Calculated properties

[DFT-r2SCAN] interstitial oxygen in low-density amorphous InGaZnO₄ (5.53 g/cm³), site mean, EF set to the CBM, μ = ½E(O₂) (remark: a learned potential made the glass; not checked against measurements, and a related check on crystals missed): formation energy (charge 0) = 0.79 eV, formation energy (charge -2) = -1.01 eV
[r²SCAN+rVV10] α-cristobalite SiO2(101) with 4.9 NH2 per nm², band of the antisymmetric N-H stretch of NH2 bonded to Si (4 modes per cell) at the reacting site after the step N-H* + HfCl4 → N-HfCl3* + HCl, 1.6 nm² cell (remark: such values missed their lab check in r2SCAN+rVV10; one of several forms of this termination; the product may have lower forms): harmonic wavenumber (intensity-weighted mean) = 3575 cm-1, anharmonic wavenumber (Morse estimate) = 3417 cm-1, harmonic wavenumber with D in place of H = 2632 cm-1
[PBEsol ΔSCF on r²SCAN+rVV10 geometries] Ru(0001) (clean surface), I atom (bonded to C, and to 3 Ru of the surface) of intact adsorbed EtI, surface coverage 0.99 nm⁻² (remark: not checked against measurements; at best metastable, as a reacted form is lower): core-level I 3d5/2 binding-energy shift (relative to I bonded to C in gaseous EtI, after adding the adsorbate-free surface's work function) = -0.60 eV
[rev-vdW-DF2//r²SCAN+rVV10] a-Si₃N₄ with 4.3 NH₂/nm² and 4.3 NH/nm², WCl5 adsorbed, supercell area of 1.16 nm² (remark: not checked against measurements; includes a surface proton's move; one patch of a glass that a learned potential made; the slab has a lower form): molecular adsorption energy (negative if bound) = -2.08 eV
[binary-encounter-Bethe (BEB) theory on Hartree-Fock orbitals with an ωB97M-V threshold] gaseous WOS, name: oxosulfidotungsten (remark: not checked against measurements; Hartree-Fock's electronic state may differ from DFT's; a ground state's spin is unsure; spin-contaminated): total electron-impact ionization cross section at 10 eV = 0.354 Å², total electron-impact ionization cross section at 12 eV = 1.05 Å², total electron-impact ionization cross section at 15 eV = 2.53 Å², total electron-impact ionization cross section at 20 eV = 4.91 Å², total electron-impact ionization cross section at 30 eV = 7.76 Å², total electron-impact ionization cross section at 50 eV = 9.74 Å²
[DFT-HSE06] alpha-aluminum(III) oxide, Os incorporated on the Al sublattice (Os_Al), net spin moment: 1 μB for charge -4, 2 μB for charge -5, metastable defect configuration for charge -4 (remark: one charge is never the lowest (negative U); the same atoms are lower as another defect; an unsure charge correction): transition level above valence band (-4/-5) = 6.62 eV, transition level below conduction band (-4/-5) = 1.49 eV
[transition-state theory on r²SCAN+rVV10] bare Pt(111) slab, reaction Hf(NMe2)4 → Hf(NMe2)3* + NMe2* (Hf(NMe2)4 = tetrakis(dimethylamido)hafnium) at a full inhibitor layer of butanethiol (bound by BuSH → C4H9S* + ½ H2; 5.4 per nm²), surface cell area 1.67 nm², p = 10 Pa (remark: not checked against measurements; a surface atom is drawn up, over an unknown barrier; from a constrained structure, not a true saddle; the final products' energy is unknown; with estimated vibrations): log10 of the net rate per site in s⁻¹, ignoring competing reactions (150 °C) = -43.6, log10 of the net rate per site in s⁻¹, ignoring competing reactions (250 °C) = -36.7, log10 of the net rate per site in s⁻¹, ignoring competing reactions (350 °C) = -31.9
[r²SCAN+rVV10] p(2×2) asymmetric-dimer phase of bare Si(100), band of the rock of CH3 bonded to Si (mixed with the antisymmetric Si-C stretch of CH3 bonded to Si; the 3rd highest in wavenumber of 3 such; 2 modes per cell) at the reacting site after the step SiMe3(NMe2) → SiMe3* + NMe2*, simulation cell of 1.2 nm² (remark: not checked against measurements; this method's intensities are noisy on Si and Ge, and weak ones by twofold or more; the product may have lower forms): infrared intensity (per cell, field normal to the surface) = 1.6 km/mol